Calculated properties

1. F on N's site in a stack of monoclinic ZrO2(010) between TiN(001) electrodes with 5.5 more O per nm², in the electrode's outer plane at interface 1, at a site bonded to 5 Ti, 9.2×10¹³ per cm²: HSE06 hybrid DFT (remark: one site in one model) charge state of the F atom by Bader charge partitioning -0.87 e
2. reduced-density amorphous InGaZnO₄ (ρ = 5.53 g cm⁻³), O atom (bonded to 1 In, 1 Ga and 2 Zn; 2.10 Å from the defect) at an O vacancy holding one H (charge +1; as H on metal; the missing O was bonded to 3 Ga and 1 Zn; nearest metals Ga at 2.1 Å, Zn at 2.2 Å, Ga at 2.4 Å, Ga at 2.5 Å and Ga at 3.1 Å): LAK on r2SCAN geometries (remark: such values missed their lab check; a learned potential made the glass; the structure isn't a minimum in HSE06) ¹⁷O quadrupolar coupling constant C_Q -1.74 MHz
3. non-crystalline HfO₂ with 6.7 surface OH groups per square nanometer, reaction O-[C6H11]* + Ru(EtCp)2 → O-Ru(EtCp)* + [C6H11]EtCp (Ru(EtCp)2 = bis(ethylcyclopentadienyl)ruthenium) at a full inhibitor layer of 3-hexyne (bound by hexyne + H* → C6H11*; 2.5 per nm²), supercell area of 1.19 nm²: ωB97M-V//r2SCAN+rVV10 (remark: not checked against measurements; one patch of a glass that a learned potential made) ΔE_rxn (separated reactants → adsorbed products) 1.53 eV
4. SiO₂ film on (112̄0)-oriented 4H-SiC, O atom (bonded to 2 Si at 1.61 Å with an angle of 144°; 4.6 Å from the defect's centre; 4.7 Å into the amorphous SiO2 from the interface) at an O vacancy (charge 0; 4.0 Å into the amorphous SiO2 from the interface) in a stack: r2SCAN ΔSCF on HSE06 geometries (remark: atoms' shifts narrowly missed their lab check; one small model of the interface) O 1s binding energy shift relative to the average inside the defect-free amorphous SiO₂ -0.12 eV
5. PF₃ adsorbed on the Ru(0001) surface precovered with 5.7 × 10^14 CO/cm², A = 1.59 nm²: rev-vdW-DF2 net adsorbate charge (Bader partitioning of the electron density) -0.02 e, work-function difference between the surface with and without the adsorbate 0.06 eV, wavenumber of the stiffest harmonic adsorbate mode 831 cm⁻¹
6. amorphous 1:3:2 indium-gallium-zinc oxide, O atom (bonded to 3 Ga; 2.90 Å from the defect) at interstitial H (charge +1; as a hydroxyl; nearest metals Ga at 2.3 Å, Zn at 2.4 Å, Ga at 3.3 Å, Zn at 3.3 Å and Zn at 3.4 Å): HSE06 on r2SCAN geometries (remark: such values missed their lab check; a learned potential made the glass) ¹⁷O quadrupolar coupling constant C_Q 5.64 MHz
7. gas-phase reaction B(NEt2)3 + NH3 → B(NH2)(NEt2)2 + HNEt2: CCSD(T)//PBE0-D3(BJ) (remark: not checked against measurements) ΔH_rxn at 298 K 0.3 kJ/mol
8. polar orthorhombic (Pca2_1) Hf₀.₅Zr₀.₅O₂, Y on 12.5% of cation sites, Ge on 6.25% of cation sites, compensating O vacancies on 3.12% of O sites, zero stress, one Hf₁₃Zr₁₃Y₄Ge₂O₆₂ special quasirandom structure (SQS): HSE06 hybrid DFT orientationally averaged static dielectric constant, clamped cell 24.3, εa at fixed strain (static, long axis) 19.9, κ along b (static, fixed strain) 24.3, static dielectric constant along the polar c axis at fixed strain 28.7
9. vapor-phase conversion of MoCl₄ and N₂O to MoOCl₄ and N₂ via oxygen transfer: ωB97X-D3(BJ) atomic charge of Mo in the first reactant from Hirshfeld population analysis 0.61 e, reacting N-O bond distance in reactant 2 1.18 angstrom, Mayer bond index for the N-O bond that reacts in the second reactant 1.74, Hirshfeld stockholder charge on the N atom where the second reactant reacts 0.22 e
10. monoclinic zirconium dioxide [P2₁/c], oxygen–zirconium divacancy, charge -3, spin 1/2, on the O site with 3 Zr at a mean 2.09 Å, about C1 symmetry, nucleus: O with 4 Zr at 2.12 to 2.28 Å, 4.93 Å from the atom with the most spin: r2SCAN on HSE06 geometries (remark: in a test radical the isotropic part was over 25% off the all-electron value) ¹⁷O isotropic hyperfine coupling constant -6.86 MHz, anisotropic ¹⁷O hyperfine coupling constant b (A∥ = a + 2b) -1.17 MHz
11. gas-phase dissociative ionization e⁻ + Si(allyl)Cl3 → SiCl3 + allyl⁺ + 2 e⁻: r2SCAN-D4//ωB97X-D3(BJ) (remark: not checked against measurements) thermodynamic threshold energy at 0 K 11.20 eV
12. Si₂Cl₆ over Mo(110) half covered by a (2×1) O adlayer in threefold hollows, 0.89 intact molecules per nm²: r2SCAN+rVV10 (remark: not checked against measurements; at best metastable, as a reacted form is lower in r2SCAN+rVV10) E_slab+ads − E_slab − E_ads,free -0.80 eV
13. aq. reaction producing SiH₃(CH₃) + SiH₂(OH)₂ from SiH₂(CH₃)(SiH₂OH) + H₂O, 1 molar in pure water, molecules treated as undissociated, explicit solvent omitted: ωB97M-V/SMD//B3LYP-D4 (remark: checked against only a few measurements) reaction free energy at 25 °C -122.5 kJ/mol, electronic reaction energy -107.9 kJ/mol
14. orthorhombic platinum silicide: r2SCAN + spin-orbit coupling (remark: not checked against measurements; the phonons aren't converged; the lattice has imaginary phonons at 295 K in one or more functionals) ρλ along the a axis at constant λ 15.1 ×10⁻¹⁶ Ω m², b-axis ρ₀λ figure of merit in the constant-mean-free-path approximation 18.5 ×10⁻¹⁶ Ω m², ρλ along the c axis at constant λ 18.9 ×10⁻¹⁶ Ω m², ρλ averaged over directions at constant λ 17.3 ×10⁻¹⁶ Ω m²
15. RuCpEt(CO)2 adsorbed on bare Cu2O(111), 0.81 intact molecules per nm²: RPBE-D3//r2SCAN+rVV10 (remark: not checked against measurements; the surface is metastable, as it has a lower form) E_slab+ads − E_slab − E_ads,free -1.40 eV
16. amorphous 5:1:3 indium-gallium-zinc oxide, Zn atom (bonded to 4 O; 3.71 Å from the defect) at an O vacancy holding one H (charge +1; as H on metal; the missing O was bonded to 3 In and 1 Zn; nearest metals Zn at 1.8 Å, In at 2.2 Å, In at 2.3 Å, In at 2.5 Å and In at 3.6 Å): r2SCAN meta-GGA (remark: such values missed their lab check; a learned potential made the glass) C_Q(⁶⁷Zn) 18.2 MHz, EFG asymmetry parameter η 0.47
17. an O vacancy in amorphous Ga-Zn oxide (Ga:Zn = 2:1), 168-atom sample no. 1: HISS + transition-state theory with r2SCAN prefactors (remark: a learned potential made the glass; not checked against measurements) log10 of the effective defect diffusivity in cm²/s at 100 °C, Fermi level at the conduction band minimum, including trapping at charge 0 -42.7, log10 of the effective defect diffusivity in cm²/s at 200 °C, Fermi level at the conduction band minimum, including trapping at charge 0 -33.9, log10 of the effective defect diffusivity in cm²/s at 300 °C, Fermi level at the conduction band minimum, including trapping at charge 0 -28.2, log10 of the effective defect diffusivity in cm²/s at 400 °C, Fermi level at the conduction band minimum, including trapping at charge 0 -24.2
18. 4H-silicon carbide [P6₃mc], Mg replacing Si, 4H polytype, charge +1, spin 3/2, on the quasi-cubic site of Si, about C3v symmetry, nucleus: C with 4 Si at 1.88 to 1.90 Å, 2.91 Å from the atom with the most spin, mean of 6 alike: HSE06 hybrid DFT carbon-13 contact hyperfine coupling 3.49 MHz, axial component b of the carbon-13 hyperfine tensor (A∥ = a + 2b) 2.33 MHz, atomic spin population (Voronoi partitioning) 0.064 electrons, s-projected spin magnetization within the atom's PAW sphere 0.003 electrons, site-projected net spin of p character (PAW sphere) 0.039 electrons
19. H_i near the a-Al₂O₃/a-InGa₃Zn₂O₈ interface, on the a-InGa₃Zn₂O₈ side, 0.6 Å from interface 1, bonds: 1 O at charge +1, 1 Ga and 1 Zn at charge -1: TASK (remark: one site in one model; one charge is only metastable; the H stays a proton, with its electrons on the stack's own atoms; not converged with the cell's size; the same calculation in HSE06 missed its lab check) ε(+1/0) − E_VBM, a-InGa₃Zn₂O₈ 4.99 eV
20. polar orthorhombic (Pca21) ZrO2 with Si on 6.25% of the cation sites, clamped to the polar phase's (001) plane at -2% biaxial strain, in its own lowest orientation, one quasi-random Zr30Si2O64 cell: DFT-LDA (remark: not checked against measurements) ΔE vs. polar Pca21 film 0.7 meV per formula unit
21. vacancy of oxygen at the 180-degree domain wall on (100) in polar orthorhombic (Pca21) Hf₀.₅Zr₀.₅O₂, with the tetragonal pattern reversed and the polar layers in register, cations ordered in planes that alternate along c, charge +2, defect at (0.25, 0.25, 0.25) of the non-polar parent's cell, 4-fold O site, one defect per 51 Å² of wall: PBEsol on r2SCAN+rVV10 geometries (remark: not checked against measurements; uncorrected for its images' field, which can attract the wall) abs(ΔE) between the two domains 0.073 eV
22. MoF₆ + Si₂H₆ → MoHF₅ + SiH₃SiH₂F (gas-phase ligand exchange): ωB97X-D3(BJ) r_Mo–H (new bond in product 1) 1.65 angstrom, Mayer bond order of the new Mo-H bond in the first product 0.92, Hirshfeld charge of Mo in the first product 1.06 e, Si-F bond length in the second product (bond formed by the reaction) 1.61 angstrom, MBO of the newly formed Si–F bond in product 2 1.06, Hirshfeld net atomic charge on the silicon atom at the site of reaction in the second product 0.33 e
23. methyl-capped low-cristobalite SiO₂(101) with 2.4 trimethylsiloxyl groups and 2.4 OH per nm², etch step (*O)Si(CH3)3 + FNO(g) → (*O)SiF(CH3)2 + CH3(NO)(g) (FNO replacing CH3), cell area 1.63 nm²: r2SCAN+rVV10 (remark: this method missed its lab check on barriers; a lower path may exist; a structure isn't fully relaxed) Ea,rev (from the adsorbed products) 3.30 eV
24. In₂O₃ with an amorphous structure, O atom (bonded to 3 In; 3.09 Å from the defect) at an O vacancy (charge 0; the missing O was bonded to 3 In; nearest metals In at 1.9 Å, In at 2.4 Å, In at 3.1 Å, In at 3.7 Å and In at 3.8 Å): r2SCAN meta-GGA (remark: not checked against measurements; a learned potential made the glass; the structure isn't a minimum in HSE06; it may ionize in a larger cell; includes a lasting rearrangement of the glass; with the core hole its sign may differ) initial-state O 1s core-level shift (CLS) from the mean O binding energy in the defect-free film -0.61 eV, O 1s BE shift (initial state only, same atom, defective minus pristine) -0.06 eV